Simulation summary

VASP (PBEsol, Makov-Payne) gives threefold F in HfO2, 4 nm on 1.205 nm of SiO2 with a dipole of +0.4 V a binding energy E_bind of 0.000 eV, a log10 of the threshold voltage shift in mV of -0.192, a log₁₀ of the gate current density Jg in A/cm² of -4.80 and a log10 RTS noise [µV] of 2.44.